With RPBE ΔSCF on r2SCAN+rVV10 geometries, we obtain for a surface Ru atom (bonded to 6 Al and 4 Ru, and to S of the adsorbate; 0.1 Å above the adsorbate-free surface's top heavy atom; one of 2 alike) beside reacted COS (split into CO (on Ru) and S (on Al and Ru)) on clean RuAl(110) slab (θ = 1.00 nm⁻²) (remark: its lab check passed, but had no case like this; other products may be lower) a ruthenium 3d5/2 core-electron binding energy shift (ΔCEBE) from the same level in the substrate of 0.30 eV.